Computed values

Crystal	Symmetry	System	Theory	Remark	Result
NbSi2	P6_222	Pt dissolved, rich limits set by the pure elements or spontaneous vacancies, ignoring other compounds	r²SCAN	this method missed its lab check; this route is in doubt	activation energy for Nb-vacancy-mediated diffusion at equilibrium under Nb-rich conditions, referenced to the most stable site 10.33 eV; Si-rich equilibrium activation enthalpy of diffusion via V_Nb, with its most stable site as the zero of energy 6.85 eV
Nb2N	P-31m	Li dissolved, rich limits set by the pure elements or spontaneous vacancies, ignoring other compounds	r²SCAN	this method missed its lab check	activation energy for Nb-vacancy-mediated diffusion at equilibrium under Nb-rich conditions, referenced to the most stable site 5.78 eV; N-rich equilibrium activation enthalpy of diffusion via V_Nb, with its most stable site as the zero of energy 4.20 eV